* Sn₂CdPb₂SeTe₄ (Amm2): DFT-PBEsol (remark: doubtful: the cell and its end members may not have kept one structure) excess enthalpy over a mechanical mixture of I4/mmm Sn₂Pb₃SeTe₄ and I4/mmm Sn₂Cd₃SeTe₄ 6.891 meV per atom